Computed values

| Compound | Space group | System | Theory | Remark | Result | experimental value |
|---|---|---|---|---|---|---|
| CdI2-type hafnium(IV) sulfide | - | - | PET-OMat-S+D3(BJ) (machine-learned potential) | - | volume 21.5 Å³ per atom | - |
| cobalt monoaluminide | Pmm2 | started as Pmm2 | GGA-PBEsol | - | magnetization M 0.40 Bohr magnetons per atom | - |
| GeSb2Se2Te2 | R3m | +1.6% biaxial strain in the (0001) plane, other dimensions held | rev-vdW-DF2 | - | average nearest-neighbour interatomic distance 2.899 Å; shortest center-to-vertex distance in the Te coordination polyhedron 2.840 Å; first-shell Te bond distance (max.) 3.208 Å | - |
| K4SrSe2F2 | P4/mmm | +2.4% uniaxial strain along [001] | DFT-LDA | - | strain-induced change in total energy 0.315 meV/atom; uniaxial stress σ (positive in tension) 0.112 GPa | - |
| Ge2N2O | Cmc21 | +1% biaxial strain in the (001) plane, other dimensions held | GGA-PBE | - | theoretical E_gap 2.70 eV | - |
| B3N2P | P3m1 | - | GGA-PBEsol | - | density of states within about 0.2 eV of the Fermi energy 0.063 states/eV per atom | - |
| CuZnO2 | P4/nmm | - | rev-vdW-DF2 | doubtful | density of states within about 0.2 eV of the Fermi energy 0.273 states/eV per atom | - |
| PbCdSe2 | P3m1 | - | GGA-PBE | - | theoretical lowest direct bandgap 1.603 eV | - |
| scandium(III) nitride | P63mc | on the lattice of GaN | PBE0 | - | theoretical lowest direct bandgap 5.116 eV | unstrained ScN (rock-salt, Fm-3m): smallest direct gap 2.1 eV |
| WTa7 | P2/m | - | PET-OMat-S (machine-learned potential) | - | lowest optical-branch frequency at the BZ center (negative for an imaginary mode) 61.99 cm-1 | - |
| TiZr2O6 | P-3m1 | - | GGA-PBE | - | enthalpy of formation -3.17 eV/atom | - |
| TiNbAl4 | P2 | - | PET-MAD-S 1.6 (machine-learned potential) | without LO-TO splitting | highest optical phonon frequency at Γ 354 cm-1 | - |
| ordered Mg0.4Cd0.2Hg0.4Te | I-4m2 | +1.5% biaxial strain in the (110) plane | PET-MAD-S 1.6 (machine-learned potential) | - | volume 35.0 Å³ per atom | - |
| B4N3P | Pmm2 | +3.6% uniaxial strain along [010] | PET-MAD-S 1.6 (machine-learned potential) | - | strain-induced change in total energy 16.29 meV/atom; uniaxial stress σ (positive in tension) 19.31 GPa | - |
| ordered AlAs0.5P0.5 | P-4m2 | -3% uniaxial strain along [001] | GGA-PBE | - | strain-induced change in total energy 4.949 meV/atom; uniaxial stress σ (positive in tension) -2.238 GPa | - |
| MnGaAlS4 | - | 2D slab, +4.5% uniaxial strain in its plane, at right angles to a shortest lattice vector | GGA-PBEsol | - | theoretical E_gap 0.00 eV | - |